rutile-structured TiO2, (100) film at +0.5% biaxial strain, space group Pnnm, the ideal rutile cell's axes, single domain at 0 K and fixed strain; r²SCAN+rVV10 with PBEsol's Born charges and ε∞ (remark: this method missed its lab check; undoped rutile TiO2 comes out much too soft); avg. static dielectric constant κ 451; out-of-plane static dielectric constant 302; static εr (E ∥ a) 302; static κ along the b axis 381; c-axis static dielectric constant 670
gaseous Ga(O)H, name: hydridooxogallium; r²SCAN-D4//ωB97X-D3(BJ) (remark: not checked against measurements); vertical ionization energy 10.11 eV; ionization energy (adiabatic) 9.89 eV; adiabatic electron affinity 0.84 eV; anion vertical electron detachment energy (VEDE) 1.74 eV
a-InGaZnO (In:Ga:Zn = 3:1:1), O atom (of a hydroxyl; neighbours Zn at 2.12 Å (which has 4 O), In at 2.22 Å (6 O), In at 2.23 Å (5 O); H at 0.975 Å; 0.97 Å from the defect) at interstitial H (charge +1; as a hydroxyl; nearest metals In at 2.5 Å, Zn at 2.6 Å, In at 2.8 Å, In at 2.8 Å and Zn at 2.8 Å); r²SCAN ΔSCF (remark: a learned potential made the glass; includes a lasting rearrangement of the glass; without the cell's charged background, about 0.2 eV higher per unit of positive charge); ΔBE(O 1s) relative to the O mean in the defect-free film 1.65 eV
SiON wet-etch step in which HF cleaves the Si-O bond of the model cluster Si(NH2)(OH)2-OSiH3 in water, 3 extra explicit H2O, [etchant] = 1 M, associative pathway; B3LYP-D4/C-PCM (remark: this method missed its lab check; probably overstates the barrier, as another protonated group would leave first); ΔG(lower → upper point) at T = 25 °C using the barrier-determining pair from ωB97M-V 80.1 kJ/mol
hydrogenated amorphous silicon carbon nitride (SiCN:H) with 39 at.% H (model composition Si36N22C28H54), reaction Si-N + H2S → Si-SH + H-N of one molecule with one Si-N bond, lowest located in a site search for this bond type; PBE0-D3(BJ) on r²SCAN+rVV10 geometries (remark: the same calculation in r2SCAN+rVV10 missed its lab check on reaction energies; the glass is a bond-switching model); energy of the product minus that of the free molecule plus the empty glass -1.31 eV
amorphous Si3N4 bearing 4.3 NH2 groups and 4.3 NH groups per square nanometer, O atom (in C9H10O2Ru; bonded to C, and to Si of the surface) of reacted RuCpEt(CO)2 (inserted into a surface Si-N bond), 0.86 nm⁻² coverage; r²SCAN on r²SCAN+rVV10 geometries (remark: one small patch, and a learned potential made the glass; the surface is metastable, as it has a lower form; other products may be lower); initial-state Bader charge of O (no core hole) -1.42 e; Bader charge of O with the core hole (hole charge included) -0.84 e; Bader electron gain ΔN of the adsorbate in response to core ionization (overestimates the transferred charge) 0.24
NiAl (Pm-3m), Ti on Ni's site at the antiphase boundary on (112), with a shift of 1/2[11-1]; RPBE on r²SCAN geometries (remark: not checked against measurements; may be too low, as whole planes slid); ΔE_seg (site adjacent to the fault plane, nearest position, negative = segregation favored) -1.069 eV
Gd-doped tetragonal (P42/nmc) Hf0.5Zr0.5O2 with Gd on 18.8% of cation sites and compensating vacancies on 4.69% of O sites, σ = 0, single SQS configuration, Hf13Zr13Gd6O61; DFT-LDA (remark: not checked against measurements; the tetragonal cell is distorted, and is tetragonal only on average; nearer to cubic than to tetragonal); orientationally averaged ε∞ 5.19
a-InGaZnO4 cooled at a rate of 3 × 10¹² K/s, O atom (bonded to 2 In and 1 Ga; to 1 In and 1 Ga without the defect; 3.53 Å from the defect) at interstitial H (charge +1; as a hydroxyl; nearest metals Zn at 2.4 Å, In at 2.6 Å, In at 2.7 Å, Zn at 2.9 Å and Zn at 3.0 Å); HSE06 on r²SCAN geometries (remark: such values missed their lab check; a learned potential made the glass); nuclear quadrupole coupling constant C_Q of ¹⁷O -4.71 MHz
monoclinic (P21/c) ZrO2 with Mn on 3.12% of the cation sites and compensating vacancies on 1.56% of the O sites, stress-free, one quasi-random Zr31MnO63 cell; GGA-PBEsol (remark: not checked against measurements); smallest of the three pseudocubic lattice parameters 5.134 Å; intermediate pseudocubic lattice parameter 5.197 Å; pseudocubic long-axis length 5.303 Å
gaseous TiI, name: titanium monoiodide; ωB97M-V//ωB97X-D3(BJ); ground-state multiplicity 4
N2 adsorbed on the bare (0001) facet of Ru, molecular adsorbate, areal density 0.99 nm⁻²; vdW-DF2; shortest adsorbate–surface N–Ru distance 2.05 Å